compound; system; method; remark; activation barrier from the separately adsorbed reactants [eV]
reaction Rh(EtCp)(cod)* + O* → Rh(cyclo[CH2CH2CHCHCH2CHCHCH])(EtCp)* + OH* on Rh(100); cod: 1,5-cyclooctadiene; optB88-vdW//rev-vdW-DF2; "the same calculation in rev-vdW-DF2 missed its lab check; an adsorbed state has a lower form, perhaps behind a barrier; a lower path, on which other bonds change too, may exist"; 1.48